First-principles data

- bare (001)-oriented C54 TiSi2 compared to amorphous SiO2 having 4.1 OH sites per square nanometer, initial uptake of HfCl4 after the inhibitor bis(dimethylamino)dimethylsilane (100 Pa; a layer with a one-molecule gap in each cell wherever it stays), precursor pressure of 10 Pa: transition-state theory on rev-vdW-DF2//r2SCAN+rVV10 (no better than guessing on published processes) (remark: this method missed its lab check on sticking probabilities; first steps on ideal surfaces, not a film's selectivity; one patch of a glass that a learned potential made; the slab has a lower form; this approach missed its lab check on selectivity; uptake on SiO2 may be too high; uptake on TiSi2(001) may be too high) log10 of the uptake rate on TiSi2(001) over that on SiO2 (150 °C) 2.3, log10 of the uptake rate on TiSi2(001) over that on SiO2 (250 °C) 2.8